crystal  symmetry  system  theory  remark  volume change per Cu atom (from the pure host) [Å³]
W  Im-3m  ordered alloy with Cu on 1 of 16 W sites, neutral W15Cu cell of symmetry Pm-3m  r²SCAN  good to about 1 Å³  -2.9